Simulation summary

crystal  symmetry  system  theory  result  expt.
ZnTe  -  (10-10)-oriented film, ~11 Å thick, outermost Te replaced by Se  HSE06 hybrid DFT  calculated band gap Eg 2.52 eV  -
ordered PbSe0.75S0.25  Pm-3m  -  GGA-PBEsol  atomic volume 27.8 Å^3/atom  -
CNH6F  R3m  sheet, 3 layers  HSEsol  calculated minimum direct band gap 2.590 eV  -
Hf3SiO8  Immm  -  MACE-MPA-0 (machine-learned potential)  atomic volume 11.5 Å^3/atom  -
TiTaSi2  Immm  -  r2SCAN meta-GGA  density of states N(E) averaged over approximately EF ± 0.2 eV 0.432 states/eV per atom; mean Fermi speed 5.808 10⁵ m/s  -
stishovite (SiO2)  P42/mnm  (110) surface, 14.7 Å thick  HSE06@PBE  electron affinity χ 3.29 eV  SiO2 (amorphous): electron affinity = 0.9 eV (298 K)
NaBiCl4  C2/m  two-dimensional (2D) nanosheet, 2-layer slab  GGA-PBEsol  calculated band gap Eg 2.71 eV  -
3R-MoSSe  R3m  sheet, 3 layers  r2SCAN+rVV10  calculated minimum direct band gap 0.387 eV  -
Ni2PAsS2  P21  -  GGA-PBE  density of states N(E) averaged over approximately EF ± 0.4 eV 0.519 states/eV per atom  -
Si4C3Ge  Amm2  substitutional gallium impurity at the silicon site (Ga(Si)) (next to 4 C), 1 of 16 replaced  DFT-LDA  density of states N(E) averaged over approximately EF ± 0.4 eV 0.078 states/eV per atom  -
Y3NbO7  Cmcm  -  r2SCAN meta-GGA  atomic volume 13.1 Å^3/atom  -
cubic InP (110) surface  F-43m  14.5 Å thick  PBE+D4  ionization potential 5.29 eV  ionisation energy = 5.69 eV (zincblende, (110) face, 300 K, photoemission)
ε-FeSi-type NiSi (001) surface  -  4.5 Å thick  r2SCAN meta-GGA  work function φ 4.81 eV  NiSi (Pnma): work function = 4.82 eV
SrSnO3  Imma  neutral antisite strontium on the tin sublattice (Sr(Sn)), calculated in a cell of 30 atoms  GGA-PBEsol  average displacement of first-nearest-neighbor atoms away from the defect site 0.195 angstrom; largest host-atom relaxation distance 0.230 angstrom  -
Li2AuGa  F-43m  substitutional aluminum impurity at the gallium site (Al(Ga)), 1 of 8 replaced  MACE-MPA-0 (machine-learned potential)  energy of substitution 0.05 eV  -
C40 CrSi2  P6222  -  GGA-PBE  calculated minimum direct band gap 0.524 eV  smallest direct gap = 0.67 eV (optical absorption)